We ran binary-encounter-Bethe (BEB) theory on G0W0 levels//ωB97X-D3(BJ) on gaseous RhH3 (name: rhodium trihydride) (remark: not checked against measurements) and found that its peak electron-impact total ionization cross section (TICS) is 8.48 Å² and its energy of the electron-impact ionisation cross-section maximum is 70 eV.

We ran binary-encounter-Bethe (BEB) theory on G0W0 levels//ωB97X-D3(BJ) on gaseous TaF (name: tantalum monofluoride) (remark: not checked against measurements) and found that its peak electron-impact total ionization cross section (TICS) is 7.68 Å² and its energy of the electron-impact ionisation cross-section maximum is 60 eV.

We ran binary-encounter-Bethe (BEB) theory on Hartree-Fock orbitals with an ωB97M-V threshold on gaseous GeCl2(py) (name: dichloro(pyridine)germanium) (remark: this method missed its lab check) and found that its peak electron-impact total ionization cross section (TICS) is 21.3 Å².

We ran binary-encounter-Bethe (BEB) theory on G0W0 levels//ωB97X-D3(BJ) on gaseous HfCl3(OAc) (name: (acetato)trichlorohafnium) (remark: not checked against measurements) and found that its peak electron-impact total ionization cross section (TICS) is 21.1 Å² and its energy of the electron-impact ionisation cross-section maximum is 77 eV.

We ran binary-encounter-Bethe (BEB) theory on G0W0 levels//ωB97X-D3(BJ) on gaseous GeHBr3 (name: tribromogermane) (remark: this method missed its lab check) and found that its peak electron-impact total ionization cross section (TICS) is 16.2 Å².

When gaseous BClBr2 (name: dibromochloroborane) is calculated with binary-encounter-Bethe (BEB) theory on G0W0 levels//ωB97X-D3(BJ) (remark: this method missed its lab check), the peak electron-impact total ionization cross section (TICS) is 13.3 Å².

When gaseous TeS (name: tellurium monosulfide) is calculated with binary-encounter-Bethe (BEB) theory on Hartree-Fock orbitals with an ωB97M-V threshold (remark: this method missed its lab check), the peak electron-impact total ionization cross section (TICS) is 9.17 Å².

We ran binary-encounter-Bethe (BEB) theory on G0W0 levels//ωB97X-D3(BJ) on gaseous V(OMe)2 (name: dimethoxovanadium) (remark: not checked against measurements) and found that its peak electron-impact total ionization cross section (TICS) is 14.4 Å² and its energy of the electron-impact ionisation cross-section maximum is 82 eV.

When gaseous AlCl3 (name: aluminium trichloride) is calculated with binary-encounter-Bethe (BEB) theory on G0W0 levels//ωB97X-D3(BJ) (remark: this method missed its lab check), the peak electron-impact total ionization cross section (TICS) is 12.3 Å².

When gaseous Hf(OMe)4(SMe2) (name: (dimethyl sulfide)tetramethoxohafnium) is calculated with binary-encounter-Bethe (BEB) theory on G0W0 levels//ωB97X-D3(BJ) (remark: not checked against measurements), the peak electron-impact total ionization cross section (TICS) is 35.2 Å² and the energy of the electron-impact ionisation cross-section maximum is 77 eV.

When gaseous SnCl3(acac) (name: (acetylacetonato)trichlorotin) is calculated with binary-encounter-Bethe (BEB) theory on Hartree-Fock orbitals with an ωB97M-V threshold (remark: this method missed its lab check), the peak electron-impact total ionization cross section (TICS) is 24.9 Å².

When gaseous InMe2(vinyl) (name: dimethyl(vinyl)indium) is calculated with binary-encounter-Bethe (BEB) theory on Hartree-Fock orbitals with an ωB97M-V threshold (remark: this method missed its lab check), the peak electron-impact total ionization cross section (TICS) is 15.2 Å².

When gaseous Ca(O2CH)2 (name: bis(formato)calcium) is calculated with binary-encounter-Bethe (BEB) theory on G0W0 levels//ωB97X-D3(BJ) (remark: this method missed its lab check), the peak electron-impact total ionization cross section (TICS) is 12.7 Å².

When gaseous PCl2(NiPr2) (name: dichloro(diisopropylamino)phosphine) is calculated with binary-encounter-Bethe (BEB) theory on Hartree-Fock orbitals with an ωB97M-V threshold (remark: this method missed its lab check), the peak electron-impact total ionization cross section (TICS) is 26.5 Å².

We ran binary-encounter-Bethe (BEB) theory on G0W0 levels//ωB97X-D3(BJ) on gaseous AsH2(NCO) (name: (isocyanato)arsine) (remark: this method missed its lab check) and found that its peak electron-impact total ionization cross section (TICS) is 9.12 Å².

When gaseous PbH (name: lead monohydride) is calculated with binary-encounter-Bethe (BEB) theory on Hartree-Fock orbitals with an ωB97M-V threshold (remark: this method missed its lab check; too low, as an outer core shell is left out), the peak electron-impact total ionization cross section (TICS) is 5.81 Å².

We ran binary-encounter-Bethe (BEB) theory on G0W0 levels//ωB97X-D3(BJ) on gaseous TaCl4(OMe) (name: tetrachloro(methoxo)tantalum) (remark: not checked against measurements) and found that its peak electron-impact total ionization cross section (TICS) is 22.6 Å² and its energy of the electron-impact ionisation cross-section maximum is 72 eV.

We ran binary-encounter-Bethe (BEB) theory on G0W0 levels//ωB97X-D3(BJ) on gaseous GeCl3(OSiH3) (name: trichloro(siloxy)germane) (remark: this method missed its lab check) and found that its peak electron-impact total ionization cross section (TICS) is 18.1 Å².

We ran binary-encounter-Bethe (BEB) theory on G0W0 levels//ωB97X-D3(BJ) on gaseous ZrCl2 (name: zirconium dichloride) (remark: not checked against measurements) and found that its peak electron-impact total ionization cross section (TICS) is 12.5 Å² and its energy of the electron-impact ionisation cross-section maximum is 64 eV.

We ran binary-encounter-Bethe (BEB) theory on G0W0 levels//ωB97X-D3(BJ) on gaseous Fe(CO)4 (name: tetracarbonyliron) (remark: not checked against measurements; a ground state's spin is unsure) and found that its peak electron-impact total ionization cross section (TICS) is 16.0 Å² and its energy of the electron-impact ionisation cross-section maximum is 98 eV.

We ran binary-encounter-Bethe (BEB) theory on Hartree-Fock orbitals with an ωB97M-V threshold on gaseous GaF2(OH) (name: difluoro(hydroxo)gallium) (remark: this method missed its lab check) and found that its peak electron-impact total ionization cross section (TICS) is 6.04 Å².

When gaseous SH(NEtMe) (name: (ethylmethylamido)hydridosulfur) is calculated with binary-encounter-Bethe (BEB) theory on Hartree-Fock orbitals with an ωB97M-V threshold (remark: this method missed its lab check), the peak electron-impact total ionization cross section (TICS) is 14.2 Å².

When gaseous GaMe(NHtBu) (name: (tert-butylamido)(methyl)gallium) is calculated with binary-encounter-Bethe (BEB) theory on G0W0 levels//ωB97X-D3(BJ) (remark: this method missed its lab check), the peak electron-impact total ionization cross section (TICS) is 21.2 Å².

When gaseous SeOCl (name: chlorooxoselenium) is calculated with binary-encounter-Bethe (BEB) theory on G0W0 levels//ωB97X-D3(BJ) (remark: this method missed its lab check), the peak electron-impact total ionization cross section (TICS) is 8.59 Å².

We ran binary-encounter-Bethe (BEB) theory on G0W0 levels//ωB97X-D3(BJ) on gaseous SiCl3 (name: silicon trichloride) (remark: this method missed its lab check) and found that its peak electron-impact total ionization cross section (TICS) is 13.0 Å².

When gaseous As(iPr)3 (name: triisopropylarsine) is calculated with binary-encounter-Bethe (BEB) theory on G0W0 levels//ωB97X-D3(BJ) (remark: this method missed its lab check), the peak electron-impact total ionization cross section (TICS) is 31.9 Å².

We ran binary-encounter-Bethe (BEB) theory on Hartree-Fock orbitals with an ωB97M-V threshold on gaseous GeCl(NMe2) (name: chloro(dimethylamido)germanium) (remark: this method missed its lab check) and found that its peak electron-impact total ionization cross section (TICS) is 14.3 Å².

We ran binary-encounter-Bethe (BEB) theory on Hartree-Fock orbitals with an ωB97M-V threshold on gaseous SiCl2(OMe) (name: dichloro(methoxo)silicon) (remark: this method missed its lab check) and found that its peak electron-impact total ionization cross section (TICS) is 12.7 Å².

When gaseous InCl2(NC4H8) (name: dichloro(pyrrolidino)indium) is calculated with binary-encounter-Bethe (BEB) theory on G0W0 levels//ωB97X-D3(BJ) (remark: this method missed its lab check), the peak electron-impact total ionization cross section (TICS) is 23.8 Å².

We ran binary-encounter-Bethe (BEB) theory on G0W0 levels//ωB97X-D3(BJ) on gaseous HfH2F (name: fluorodihydridohafnium) (remark: not checked against measurements; a structure keeps a stray imaginary mode) and found that its peak electron-impact total ionization cross section (TICS) is 7.06 Å² and its energy of the electron-impact ionisation cross-section maximum is 70 eV.

We ran binary-encounter-Bethe (BEB) theory on G0W0 levels//ωB97X-D3(BJ) on gaseous Rh(MeCp)(CO) (name: carbonyl(methylcyclopentadienyl)rhodium) (remark: not checked against measurements; a ground state's spin is unsure) and found that its peak electron-impact total ionization cross section (TICS) is 25.5 Å² and its energy of the electron-impact ionisation cross-section maximum is 74 eV.

We ran binary-encounter-Bethe (BEB) theory on G0W0 levels//ωB97X-D3(BJ) on gaseous TaI3 (name: tantalum triiodide) (remark: not checked against measurements; a ground state's spin is unsure) and found that its peak electron-impact total ionization cross section (TICS) is 22.2 Å² and its energy of the electron-impact ionisation cross-section maximum is 54 eV.